Calculated properties

| Crystal | Symmetry | Method | Formation energy [eV/atom] |
|---|---|---|---|
| Ca3SbBO3 | P63/mmc | HSE06 | -2.47 |